sapphire (aluminum oxide), hydrogen in an interstitial position (H(i)), charge state +1 by HSE06 hybrid DFT -> d(H–Al) for the 3rd nearest Al atom 2.30 Å, k_stretch(H–Al) for the 3rd nearest Al 2.4 eV/Å²
hafnium nitride (Fm-3m, #225), silver diffusion by exchange with a vacancy, substituting for Hf, as a complex with a vacant Hf site by optB86b-vdW on r2SCAN geometries (remark: the same calculation in r2SCAN missed its lab check) -> E_a for diffusion at constant c_v 3.61 eV
interstitial O at the metastable form of the Σ5 (310)[001] symmetric tilt grain boundary in θ-CuAl2, solute concentration at the boundary of 1 atom/0.91 nm² by DFT (PBEsol) (remark: not checked against measurements; a lower structure may exist) -> energy of the solute at its most stable segregation site minus that at an interstitial site in bulk CuAl2 -0.28 eV
gas-phase reaction SiCl4 → SiCl3 + Cl by a collision-limit estimate on CCSD(T)//PBE0-D3(BJ) with Lindemann falloff (remark: not checked against measurements) -> log k upper limit (base 10, k in s⁻¹) at 300 °C and 100 Pa N2 -24.4